near-interface oxygen vacancy in a-Al2O3/a-InGa3Zn2O8, d_int = 5.2 Å (in a-Al2O3, from interface #1)
functional: DFT (r2SCAN)
remark: one site in one model; one charge is only metastable; the same calculation in HSE06 missed its lab check
(+1/0) charge transition level above the VBM of amorphous InGa3Zn2O8: 2.81 eV